Computed values

Task: estimate the r2SCAN+rVV10 result for Bi3O2Se3 (I4/mmm).
Answer: average Bi Bader charge 1.54 e, average O Bader charge -1.23 e and average Se Bader charge -0.72 e

Q: What does r²SCAN give for SrCu6Sn2 (P4/mmm)?
A: The average Sr Bader charge is 1.37 e, the average Cu Bader charge is -0.09 e and the average Sn Bader charge is -0.41 e.

Task: estimate the r²SCAN result for Zn3Mg9Y (C2/m).
Answer: average Y Bader charge 1.31 e, average Mg Bader charge 1.07 e and average Zn Bader charge -3.47 e

Task: estimate the r²SCAN result for Cr4NiCuSe8 (F-43m).
Answer: average Cu Bader charge 0.49 e, average Ni Bader charge 0.60 e, average Cr Bader charge 1.24 e and average Se Bader charge -0.76 e

Q: What does r2SCAN+rVV10 give for C7H8N2O3S (P-1)?
A: The average C Bader charge is 0.64 e, the average H Bader charge is 0.17 e, the average O Bader charge is -1.20 e, the average N Bader charge is -1.32 e and the average S Bader charge is 0.33 e.

Q: What does r²SCAN give for Zr3CdH (Pm-3m)?
A: The average Zr Bader charge is 0.75 e, the average Cd Bader charge is -1.43 e and the average H Bader charge is -0.83 e.

Q: What does r²SCAN give for MgAu2Al (P63/mmc)?
A: The average Mg Bader charge is 1.64 e, the average Au Bader charge is -1.71 e and the average Al Bader charge is 1.78 e.

Task: estimate the r2SCAN+U result for Co2Fr3F7 (I4/mmm).
Answer: average Fr Bader charge 0.93 e, average Co Bader charge 1.54 e and average F Bader charge -0.84 e

Task: estimate the r²SCAN result for SnIn15O24 (R-3).
Answer: average In Bader charge 1.92 e, average Sn Bader charge 2.49 e and average O Bader charge -1.31 e

Q: What does r2SCAN+rVV10 give for C32H28F6N8O4Zn (P-1)?
A: The average Zn Bader charge is 1.39 e, the average C Bader charge is 0.49 e, the average O Bader charge is -1.27 e, the average N Bader charge is -1.32 e, the average H Bader charge is 0.09 e and the average F Bader charge is -0.69 e.

Q: What does r²SCAN give for Sc2CuAl (P4/mmm)?
A: The average Sc Bader charge is 1.41 e, the average Cu Bader charge is -1.49 e and the average Al Bader charge is -1.33 e.

Q: What does r²SCAN give for VCrAlC (P63mc)?
A: The average V Bader charge is 0.99 e, the average Cr Bader charge is 0.69 e, the average Al Bader charge is -0.03 e and the average C Bader charge is -1.65 e.

Q: What does r²SCAN give for GaZnCa (P6_3/mmc)?
A: The average Ca Bader charge is 1.36 e, the average Zn Bader charge is -0.54 e and the average Ga Bader charge is -0.83 e.

Q: What does r²SCAN give for Cu6AuSi (P-6m2)?
A: The average Cu Bader charge is 0.10 e, the average Au Bader charge is -0.58 e and the average Si Bader charge is -0.02 e.

Task: estimate the r2SCAN+U result for Co3O2F4 (P-1).
Answer: average Co Bader charge 1.72 e, average O Bader charge -1.06 e and average F Bader charge -0.76 e

Q: What does r²SCAN give for Al3NiZr (P2_1/m)?
A: The average Zr Bader charge is 1.21 e, the average Ni Bader charge is -3.71 e and the average Al Bader charge is 0.83 e.

Q: What does r²SCAN give for Y2AuGa3 (Fmmm)?
A: The average Y Bader charge is 1.70 e, the average Au Bader charge is -1.52 e and the average Ga Bader charge is -0.63 e.

Q: What does r2SCAN+rVV10 give for Al2Ca3Sb4 (C2/c)?
A: The average Ca Bader charge is 1.43 e, the average Al Bader charge is 1.76 e and the average Sb Bader charge is -1.95 e.

Task: estimate the r²SCAN result for InZn16Y2 (R3m).
Answer: average Y Bader charge 1.61 e, average Zn Bader charge -0.19 e and average In Bader charge -0.17 e

Task: estimate the r2SCAN+rVV10 result for UHSeI (R3m).
Answer: average U Bader charge 1.92 e, average H Bader charge -0.55 e, average Se Bader charge -0.90 e and average I Bader charge -0.47 e

Task: estimate the r2SCAN+U result for TlPuC2O6 (C2/c).
Answer: average Tl Bader charge 0.85 e, average Pu Bader charge 2.28 e, average C Bader charge 2.36 e and average O Bader charge -1.31 e

Q: What does r2SCAN+rVV10 give for AuCs5P2 (P6_3/mmc)?
A: The average Cs Bader charge is 0.68 e, the average Au Bader charge is -0.65 e and the average P Bader charge is -1.36 e.

Q: What does r²SCAN give for PdRuZr6 (I4/mmm)?
A: The average Zr Bader charge is 0.60 e, the average Ru Bader charge is -1.81 e and the average Pd Bader charge is -1.51 e.

Q: What does r²SCAN give for Ga2BaSi2O8 (P2_1/c)?
A: The average Ba Bader charge is 1.70 e, the average Ga Bader charge is 2.00 e, the average Si Bader charge is 3.32 e and the average O Bader charge is -1.54 e.